Simulation summary

r²SCAN predicts that the Sn2Cd15Sr2 (21-31) surface (space group R-3m) has an E_surf of 0.63 J/m2.
r²SCAN predicts that the InZr3 (10-10) surface (space group P63/mmc) has an E_surf of 1.63 J/m2.
r2SCAN+rVV10 predicts that the In2ZnCu2S5 (011) surface (space group C222) has an E_surf of 0.67 J/m2.
r2SCAN+rVV10 gives the ZrGe2O6 (101) surface (space group P42/mnm) an E_surf of 0.84 J/m2.
r²SCAN gives the Nb3B4 (112) surface (space group Immm) an E_surf of 2.78 J/m2.
r²SCAN predicts that the AlGaBeTe4 (101) surface (space group I-4) (remark: may be polar) has an E_surf of 0.42 J/m2.
r2SCAN+rVV10 predicts that the (11-29) surface of PbSnO3 (space group R-3) has an E_surf of 0.16 J/m2.
r²SCAN predicts that the CdCu2SiSeS3 (230) surface (space group Pmn21) (remark: perhaps lowered by a distortion) has an E_surf of 0.33 J/m2.
r²SCAN predicts that the double perovskite CaSr2TeO6 (100) surface has an E_surf of 1.31 J/m2.
r²SCAN predicts that the InNi3Ge2 (11-21) surface (space group P6/mmm) (no spin) has an E_surf of 1.43 J/m2.
r²SCAN predicts that the (211) surface of VCo (space group Fd-3m) has an E_surf of 2.67 J/m2.
r²SCAN predicts that the Al2Te3 (201) surface (space group Cc) has an E_surf of 0.32 J/m2.
r²SCAN gives the CuTi5Sb3 (0001) surface (space group P63/mcm) an E_surf of 1.43 J/m2.
r²SCAN gives the Rh6LaGe4 (50-52) surface (space group P-6m2) an E_surf of 1.71 J/m2.
r2SCAN+rVV10 gives the (211) surface of Sb3TeSe3 (space group I-43m) an E_surf of 0.26 J/m2.
r²SCAN gives the (100) surface of cobaltite (CoAsS) (no spin) an E_surf of 1.19 J/m2.
r²SCAN predicts that the Nb5Si3 (112) surface (space group I4/mcm) has an E_surf of 2.41 J/m2.
r²SCAN gives the (111) surface of MgZr3 (space group Pm-3n) an E_surf of 1.59 J/m2.
r²SCAN predicts that the ScO2 (11-1) surface (space group C2/m) has an E_surf of 1.02 J/m2.
r²SCAN gives the Ca3Li4Si2N6 (100) surface (space group C2/m) an E_surf of 1.33 J/m2.
r2SCAN+rVV10 gives the (012) surface of BiTeBr (space group Pmmn) an E_surf of 0.19 J/m2.
r2SCAN+rVV10 predicts that the Li2RbBO3 (111) surface (space group Pnma) has an E_surf of 0.67 J/m2.
r2SCAN+rVV10 predicts that the Sc4TeS2 (131) surface (space group Cmcm) has an E_surf of 1.02 J/m2.
r²SCAN predicts that the CdHgMg2Se4 (101) surface (space group I-42m) has an E_surf of 0.53 J/m2.
r2SCAN+rVV10 gives the (110) surface of K2ZnTe2 (space group Ibam) an E_surf of 0.29 J/m2.
r2SCAN+rVV10 gives the (131) surface of Hf2ZrN4 (space group Cmcm) an E_surf of 2.24 J/m2.
r²SCAN gives the Ni2Fe3 (107) surface (space group I4/mmm) an E_surf of 2.52 J/m2.
r2SCAN+rVV10 predicts that the Zn4TeS3 (331) surface (space group P-43m) has an E_surf of 0.69 J/m2.
r²SCAN gives the (120) surface of ScFe4Si2 (space group Pnnm) an E_surf of 2.16 J/m2.
r2SCAN+D4 predicts that the Hf3Te2 (001) surface (space group I4/mmm) has an E_surf of 0.17 J/m2.
r²SCAN predicts that the AlInSc2 (001) surface (space group P4/mmm) has an E_surf of 1.57 J/m2.
r²SCAN predicts that the GaAgSeS (110) surface (space group I212121) has an E_surf of 0.40 J/m2.